r2SCAN predicts that ZrO2 [I4/mmm] has a shear modulus of 44 GPa and a Young's modulus of 122 GPa. As measured, ZrO2 (phase not stated) has a shear modulus of 95 GPa (ceramic, 298 K, dense, CaO-stabilised) and a Young's modulus of 200 GPa (structural ceramic). r2SCAN+DMFT at 600 K with a fixed double counting predicts that monoclinic RuTcO₄ [P2₁, #4] (double counting: fixed, bands: r2scan, kelvin: 600) has a magnetic ions' share of the states at the poorer edge of the gap by DMFT, taken as 0 if there is no gap or a wide band sets it of 0.00 %. r2SCAN+U predicts that tetragonal MnSn₂O₆ [P4₂/mnm, #136] has a volume of 11.1 Å³/atom. r2SCAN gives LiCoPd2Be2 [P4/mmm] a largest atomic moment of 0.86 μB, a magnetisation of 0.00 T, a size of the spin polarisation at Fermi level of 0.00 % and a lead of parallel spins over the best other order of -20.2 meV per magnetic atom.